Calculations on Pb3NP [No. 221] with MACE-MPA-0 (machine-learned potential) yield a lowest q = 0 optical phonon frequency ν_opt (minus sign if imaginary) of -234.7 cm⁻¹.